1. Mg4NiAu2 in R-3m, neutral Au-on-Mg antisite (7-fold site), 28-atom cell, from the pure elements: HSE06 (remark: doubtful: it includes the strain energy of another functional's geometry) formation energy 0.64 eV
2. Cd$_{5}$S$_{3}$Te$_{2}$ in Cm, monoclinic, neutral antisite sulfur on the cadmium sublattice (SCd) (site 4 of 5), 30-atom cell, from the pure elements: HSE06 formation energy 2.86 eV
3. KNaHgTe$_{2}$ in I$\bar{4}$m2, tetragonal, neutral potassium vacancy (VK), 25-atom cell, from the pure elements: r2SCAN+D4 formation energy 3.14 eV
4. ScNi$_{2}$Au in P4/mmm, tetragonal, neutral gold vacancy (VAu), 32-atom cell, from the pure elements: PBEsol (remark: doubtful) formation energy 2.17 eV
5. LaScO3 in P21/m, neutral Sc-on-La antisite, 30-atom cell, from the pure elements: MS2 (remark: doubtful: it includes the strain energy of another functional's geometry) formation energy 1.10 eV
6. Fr$_{4}$IrO$_{4}$ in C2/m, monoclinic, neutral francium vacancy (VFr) (6-fold site), 36-atom cell, from the pure elements: PBEsol (remark: not the ground state) formation energy 1.32 eV
7. YbAl$_{2}$Ge$_{2}$ in P$\bar{3}$m1, trigonal, neutral aluminum interstitial (Al$_\text{i}$), 30-atom cell, from the pure elements: HSE06 (remark: doubtful: it includes the strain energy of another functional's geometry) formation energy 1.87 eV
8. V$_{6}$Mo$_{5}$Ir in Immm, orthorhombic, neutral vanadium vacancy (Vac$_\text{V}$) (8-fold site), 24-atom cell, from the pure elements: HSE06 (remark: doubtful: it includes the strain energy of another functional's geometry) formation energy 4.34 eV
9. ZrWMoS6, neutral S vacancy (next to 1 Mo and 2 Zr) in a sheet, 27-atom cell, from the pure elements: MACE-MPA-0 (machine-learned potential) formation energy 2.35 eV
10. AgCuAsO$_{4}$ in I$\bar{4}$, tetragonal, neutral interstitial lithium (Li$_\text{i}$), 28-atom cell, from the pure elements: PBEsol formation energy -2.97 eV
11. Ba$_{6}$GaSb$_{2}$ in P31m, trigonal, neutral interstitial hydrogen (H$_\text{i}$), 27-atom cell, from the pure elements: PBEsol formation energy -0.78 eV
12. Zr$_{8}$NO$_{3}$ in C2/m, monoclinic, neutral oxygen vacancy (VO) (site 1 of 2), 36-atom cell, from the pure elements: r2SCAN formation energy 5.64 eV
13. RhFeNi2O6 in R3, neutral Ni vacancy (site 1 of 2), 40-atom cell, from the pure elements: r2SCAN formation energy 3.07 eV
14. Hf$_{2}$Au$_{8}$Zn in C2/m, monoclinic, neutral zinc interstitial (Zn$_\text{i}$), 33-atom cell, from the pure elements: MACE-MPA-0 (machine-learned potential) formation energy 0.02 eV
15. In$_{3}$Ga$_{2}$PAs$_{4}$ in Cm, monoclinic, neutral antisite gallium on the indium sublattice (GaIn) (next to 2 As and 2 P), 30-atom cell, from the pure elements: r2SCAN formation energy -0.05 eV
16. Hf$_{4}$CN$_{3}$ in P4/mmm, tetragonal, neutral antisite nitrogen on the carbon sublattice (NC), 32-atom cell, from the pure elements: SevenNet-l3i5 (machine-learned potential) formation energy -1.45 eV
17. Eu2O2S in P-3m1, neutral Cu interstitial, 30-atom cell, from the pure elements: PET-OMat-S (machine-learned potential) formation energy -0.08 eV
18. Hf$_{2}$IrAl$_{3}$ in R$\bar{3}$m, rhombohedral, neutral hafnium vacancy (VHf), 24-atom cell, from the pure elements: PBEsol formation energy 3.22 eV
19. MgZn$_{7}$O$_{8}$ in C2, monoclinic, neutral oxygen vacancy (VO) (site 1 of 4), 32-atom cell, from the pure elements: HSE06 (remark: doubtful: it includes the strain energy of another functional's geometry) formation energy 3.96 eV
20. Pb3CdSn2S6 in P-1, neutral Pb vacancy (site 2 of 2), 36-atom cell, from the pure elements: PET-OMat-S (machine-learned potential) formation energy 1.18 eV
21. MgPd4Sb in C2/m, neutral Pd-on-Mg antisite, 36-atom cell, from the pure elements: HSE06 (remark: doubtful: it includes the strain energy of another functional's geometry) formation energy 1.22 eV
22. Sr2PbO4-type Cd$_{2}$SnO$_{4}$, neutral cadmium interstitial (Cd$_\text{i}$), 28-atom cell, from the pure elements: r2SCAN+D3(BJ)-ATM formation energy 4.51 eV
23. Rb$_{2}$OsF$_{6}$ in Fm$\bar{3}$m, cubic, neutral osmium vacancy (VOs), 36-atom cell, from the pure elements: r2SCAN+D3(BJ)-ATM (remark: doubtful: it includes the strain energy of another functional's geometry) formation energy 5.01 eV
24. Ru$_{4}$Ir in R$\bar{3}$m, rhombohedral, neutral iridium vacancy (VIr), 35-atom cell, Ru-rich: r2SCAN+D3(BJ)-ATM+SOC formation energy 2.85 eV